First-principles data

## CaSbO₃ (R3, No. 146)
DFT-r2SCAN results
volume: 13.9 Å³/atom

## InAlN2 (Pna21), (210) surface
r²SCAN+rVV10 results
specific surface energy: 2.11 J/m^2